DFT results

| compound | space group | functional | remark | ω_max(Γ) [cm⁻¹] |
|---|---|---|---|---|
| ZnWO3F2 | Cmcm | r2SCAN | has imaginary modes; without LO-TO splitting | 1016 |
| Zn2SeS | P-4m2 | r2SCAN | without LO-TO splitting | 286 |